DFT results

formula  system  theory  remark  result
a-Al3O3N  reaction Al-N + NH3 → Al-NH2 + H-N of one molecule with one Al-N bond, product, representative 1.91 Å bond, attacked Al with 1 O + 3 N neighbours, leaving N with 4 Al neighbours at 87°, 113° and 114° to the bond  r²SCAN+rVV10  a learned potential made the glass; other bonds change too; the attacked bond doesn't fully break  net charge on the attacked Al by Bader partitioning 2.44 e; net Bader charge on the departing N -2.14 e; Bader charge on the N atom of the molecule -1.69 e; partial charge (Bader) on the transferred H 0.48 e
a-LaAlO3  reaction Al-O + NH3 → Al-NH2 + H-O of one molecule with one Al-O bond, at one 1.78 Å bond picked for a low transition state and for a low product, with the attacked Al bonded to 4 O, and the leaving O to 3 Al and 1 La at angles of 91°, 92° and 175° to the bond, before the molecule comes  r²SCAN+rVV10  a learned potential made the glass  net charge on the attacked Al by Bader partitioning 2.47 e; net Bader charge on the departing O -1.65 e